Within r²SCAN+rVV10, monoclinic FeV₂TeS₅ (Cm, No. 8) is found to have a N(E) within ~0.2 eV of E_F of 0.265 states/eV per atom and a largest local spin magnetic moment μ_spin of 2.674 μ_B.